Computed values

RPBE run on clean TiN(100) surface with an adsorbed Ni_5 cluster, unreacted with the surface (remark: the same calculation in r2SCAN+rVV10 missed its lab check) finished: energy of the heaped or upright form less the flat-lying form = -0.80 eV